Formula, Space group, System, Method, Remark, Result
AuCd-type PtMo, -, [010]–[001] shear strain: +3.6%, HSE06, -, D(E) averaged from about 0.2 eV below to about 0.2 eV above EF 0.403 states/eV per atom; Fermi-surface average of vF 5.758 10⁵ m/s; strain energy 8.811 meV per atom; shearing stress 5.198 GPa
ordered Ga₀.₅Al₀.₅N, #129, external pressure of 4 GPa, PBEsol, -, min. optical phonon freq. at Γ (imag. as negative) 160.4 1/cm; mean κ_lat (T = 300 K) 21.91 W/m-K; lattice thermal conductivity perpendicular to the c axis at 300 K 24.44 W/m-K; c-axis phonon thermal conductivity κph at T = 300 K 16.86 W/m-K; mean κ_lat of the monoisotopic crystal at T = 300 K 22.05 W/m-K
RbSnP, R3m, -, PBEsol on HSE06 bands with spin–orbit coupling, -, directionally averaged electron mobility at 300 K 756.5 cm2/V·s; electron mobility perpendicular to the c axis at 300 K 853.2 cm2/V·s; electron mobility parallel to c at 300 K 563.3 cm2/V·s; directionally averaged hole mobility at 300 K 66.09 cm2/V·s; basal-plane hole mobility at 300 K 21.26 cm2/V·s; c-axis hole mobility at 300 K 155.7 cm2/V·s
V₃Hf, #225, -, r2SCAN, -, computed bandgap energy 0.0 eV
YCaS₂, #123, -, PBEsol, -, min. optical phonon freq. at Γ (imag. as negative) 121.6 1/cm; basal-plane resistivity due to electron-phonon scattering at 300 K 16.70 μΩ·cm; c-axis electron-phonon resistivity at 300 K 14.65 μΩ·cm; electron-phonon coupling constant λ 0.291; electron mean free path (EMFP) at 300 K 11.09 nm
ordered Rb₀.₅Na₂.₅P, #156, -, HSE06, -, ΔEf -0.3 eV per atom
PdRhTi₄, #123, -, MACE-MPA-0 (machine-learned potential), -, single-crystal elastic constant C44 86.85 GPa; Poisson's ratio (Voigt–Reuss–Hill average) 0.331; vL (polycrystal) 6.063 km/s; shear sound speed (polycrystalline) 3.045 km/s; Debye temperature ΘD from the average sound velocity 405.7 K
PdK₂Se₂, #71, -, r2SCAN, -, min. optical phonon freq. at Γ (imag. as negative) 66.97 1/cm; direction-averaged optical dielectric constant 5.876; directionally averaged long-wavelength refractive index 2.424
In₃AlN₂PAs, #1, "-3% [001] uniaxial strain, lateral dimensions fixed", PBEsol, without LO-TO splitting, highest optical phonon frequency at Γ 683 1/cm
Mg6AlGe, P4/mmm, -, PET-OMat-S (machine-learned potential), -, bulk modulus 41 GPa
AlBeSiPN₂, #9, -, PET-OMat-S+D3(BJ) (machine-learned potential), -, volume 11 A^3/atom
ZnK₂SiS₄, #82, -, r2SCAN, without LO-TO splitting, highest optical phonon frequency at Γ 507 1/cm